First-principles data

With r2SCAN meta-GGA, we obtain for W2RhPt6 (C2/m) a bare Drude plasma energy of 5.20 eV, a lowest bare plasma energy over all polarisations of 3.53 eV, a −Re(ε)/Im(ε) at a wavelength of 633 nm of 0.21, a solar-weighted absorptance of an optically thick sample of 30 %, a luminous transmittance of a 10 nm thick film of 13 % and a width of the hyperbolic region of 0.00 eV.

Calculations on Sc2Ni2Zn (P4/mbm) with r2SCAN meta-GGA yield a bare Drude plasma energy of 3.99 eV, a lowest bare plasma energy over all polarisations of 3.75 eV, a position of the lowest plasmon resonance of 13.38 eV, a −Re(ε)/Im(ε) at a wavelength of 633 nm of 0.50, a solar-weighted absorptance of an optically thick sample of 35 % and a luminous transmittance of a 10 nm thick film of 27 %.

Calculations on BaPdZnSn2 (P4/nmm) with r2SCAN meta-GGA yield a bare Drude plasma energy of 4.73 eV, a lowest bare plasma energy over all polarisations of 3.26 eV, a position of the lowest plasmon resonance of 11.30 eV, a −Re(ε)/Im(ε) at a wavelength of 633 nm of 0.43, a solar-weighted absorptance of an optically thick sample of 41 % and a luminous transmittance of a 10 nm thick film of 39 %.

With r2SCAN meta-GGA, we obtain for ScZr2B6 (P6/mmm) a bare Drude plasma energy of 5.16 eV, a lowest bare plasma energy over all polarisations of 4.88 eV, a position of the lowest plasmon resonance of 20.49 eV, a solar-weighted absorptance of an optically thick sample of 50 %, a luminous transmittance of a 10 nm thick film of 25 % and a width of the hyperbolic region of 0.00 eV.